Calculated properties

PBE predicts that a (0001) slab of hcp ruthenium (10.7 Å thick layer) has a density of states N(E) averaged over approximately EF ± 0.2 eV of 1.194 states/eV per atom.